{"compound": "Mg", "space_group": "P6₃/mmc, #194", "system": "(011̄2) cleavage, cut between atomic planes 0.63 Å apart", "method": "r²SCAN", "traction (at a rigid opening of 1.4 Å) [GPa]": 6.31, "traction (at a rigid opening of 1.9 Å) [GPa]": 3.94, "traction (at a rigid opening of 2.6 Å) [GPa]": 2.04, "traction (at a rigid opening of 3.6 Å) [GPa]": 0.79}